According to RPBE, H grain-boundary diffusion in fcc Al along the Σ5 (310)[001] symmetric tilt boundary (remark: the same calculation in r2SCAN missed its lab check) has a H interstitial migration barrier along [001] of 0.22 eV and a H interstitial migration barrier along [1$\bar{3}$0] of 0.27 eV.